Calculated properties

According to TASK, a near-interfacial O_i defect in the SiO2-on-4H-SiC(1-100) structure (0.0 Å from interface 2 inside 4H-SiC, 1 C + 1 Si bonds in charge state +1, 2 Si bonds in charge state -2) (remark: one site in one model; shallow levels aren't counted; its rebonding leaves an atom further out short of a bond; the defect moves or rebonds away from this site; its depth differs with its charge) has a favored charge state with the Fermi energy at the 4H-SiC VBM of 0.00 e and a q(E_F = E_C), 4H-SiC of -2 e.